crystal  symmetry  functional  result
cubic Fe2TaSi  Fm-3m, No. 225  r²SCAN  volume per atom 12.4 Å^3/atom
rhombohedral NaYO2  R-3m, No. 166  G₀W₀@r2SCAN  smallest direct energy gap from single-shot GW with r²SCAN orbitals and eigenvalues 6.89 eV; smallest vertical gap minus band gap by single-shot GW on r2SCAN orbitals 0.03 eV
tetragonal BaU2O7  I4/mmm, No. 139  HSE  calculated E_g^dir 3.20 eV
+1%-strained surface with H3CO–Si(O)(O)–Si–OH dimers  -  GGA-PBE  strain and crowding energy E_strain+crowding 0.72 eV per dimer; E_ion 4.02 eV